Calculated properties

We ran r2SCAN ΔSCF on r2SCAN+rVV10 geometries on an F atom (in F5Mo; bonded to Mo, and to Hf of the surface; one of 3 alike) of the adsorbed product of the step O-H* + MoF6 → O-MoF5* + HF on hydroxylated m-HfO2(-111) slab with 2.3 singly coordinated and 2.3 bridge-bonded OH groups per nm² of surface (adsorbed at a surface density of 0.76 × 10¹⁴ per cm²) (remark: its lab check passed, but had no case like this; the product may have lower forms) and found that its F 1s binding energy (referenced to the vacuum level of the adsorbate-free surface, calibrated to one measured line) is 689.95 eV.